DFT results

The (001) surface plane of orthorhombic CaSn2Bi2 (Cmcm, orthorhombic) (9.2 Å thick) was studied in hybrid DFT (HSE06) (remark: doubtful: it includes the strain energy of another functional's geometry), where its E_surf equals 0.43 J/m2.
The (100) surface plane of famatinite-type InGa3N4 (9.3 Å thick) was studied in DFT (PBEsol), where its E_surf equals 2.14 J/m2.
The (010) surface plane of monoclinic In2Ga2N3As (Cm, monoclinic) (6.8 Å thick) was studied in PET-OMat-S (machine-learned potential), where its E_surf equals 0.51 J/m2.
The (101) surface plane of tetragonal VMo4Ge3 (I4/mcm, tetragonal) (4.3 Å thick) was studied in hybrid DFT (HSE06) (remark: doubtful: it includes the strain energy of another functional's geometry), where its E_surf equals 1.77 J/m2.
The (11-20) surface of BaMg2Au (R3m) (4.8 Å film) was studied in HISS (remark: doubtful: it includes the strain energy of another functional's geometry), where its E_surf equals 0.54 J/m2.
The (001) surface plane of monoclinic Mo2As3 (P2_1/m, monoclinic) (8.6 Å thick) was studied in TM (remark: doubtful: it includes the strain energy of another functional's geometry), where its E_surf equals 1.67 J/m2.
Within PET-OMat-S (machine-learned potential), the (11-20) surface plane of rhombohedral NiAgCu2 (R-3m, rhombohedral) (6.6 Å thick) is found to have an E_surf of 1.33 J/m2.
Within BEEF-vdW, the (110) surface of AgCu5 (P4/mmm) (5.6 Å film) (remark: doubtful: it includes the strain energy of another functional's geometry) is found to have an E_surf of 1.18 J/m2.
The (010) surface of La3Ni4Ga2 (C2/m) (8.4 Å film) was studied in PET-OMat-S (machine-learned potential), where its E_surf equals 1.05 J/m2.
The (100) surface plane of tetragonal BaPd2InGe (P4/nmm, tetragonal) (4.5 Å thick) was studied in DFT-LDA (remark: doubtful: it includes the strain energy of another functional's geometry), where its E_surf equals 0.95 J/m2.
Within DFT (r2SCAN), the (100) surface plane of tetragonal Si4CGe3 (I-42m, tetragonal) (10.5 Å thick) is found to have an E_surf of 1.53 J/m2.
Within optB86b-vdW, the (100) surface plane of monoclinic Pd2NiAu3Sn6 (C2/m, monoclinic) (10.8 Å thick) (remark: doubtful: it includes the strain energy of another functional's geometry) is found to have an E_surf of 0.97 J/m2.
The (101) surface plane of tetragonal LaAuO (P4/nmm, tetragonal) (14.1 Å thick) was studied in DFT (PBEsol), where its E_surf equals 0.67 J/m2.
The (101) surface plane of tetragonal TaRh (P4/mmm, tetragonal) (13.7 Å thick) was studied in DFT (PBEsol), where its E_surf equals 2.57 J/m2.
Within DFT (PBEsol), the (001) surface plane of monoclinic RhCo (P2/m, monoclinic) (12.6 Å thick) is found to have an E_surf of 2.31 J/m2.
Within MACE-MPA-0 (machine-learned potential), the (001) surface plane of orthorhombic ScTi3 (Cmcm, orthorhombic) (9.3 Å thick) is found to have an E_surf of 1.48 J/m2.
Within WC, the (001) surface plane of tetragonal RhNi4Cu4 (I4/mmm, tetragonal) (7.0 Å thick) (remark: doubtful: it includes the strain energy of another functional's geometry) is found to have an E_surf of 2.51 J/m2.
Within HISS+SOC, the (010) surface plane of orthorhombic PdAu4Al (Amm2, orthorhombic) (8.0 Å thick) (remark: doubtful: it includes the strain energy of another functional's geometry) is found to have an E_surf of 1.12 J/m2.
The (11-20) surface plane of hexagonal TiCuAl (P-6m2, hexagonal) (10.5 Å thick) was studied in DFT (PBEsol), where its E_surf equals 2.03 J/m2.
The (11-20) surface plane of rhombohedral IrRh2Pt (R-3m, rhombohedral) (5.4 Å thick) was studied in hybrid DFT (HSE06) (remark: doubtful: it includes the strain energy of another functional's geometry), where its E_surf equals 2.77 J/m2.
The (010) surface plane of monoclinic PtAg3 (C2/m, monoclinic) (7.1 Å thick) was studied in r2SCAN+SOC (remark: doubtful: it includes the strain energy of another functional's geometry), where its E_surf equals 1.27 J/m2.
The (100) surface plane of orthorhombic AlGa2N3 (Cmc2_1, orthorhombic) (14.2 Å thick) was studied in DFT (PBEsol), where its E_surf equals 1.90 J/m2.
Within optB88-vdW, the (101) surface plane of tetragonal Hf3Ge2 (P4/mbm, tetragonal) (4.9 Å thick) (remark: doubtful: it includes the strain energy of another functional's geometry) is found to have an E_surf of 2.12 J/m2.
Within DFT (PBEsol), the (11-20) surface of LaIrAl2 (R3m) (8.7 Å film) is found to have an E_surf of 1.34 J/m2.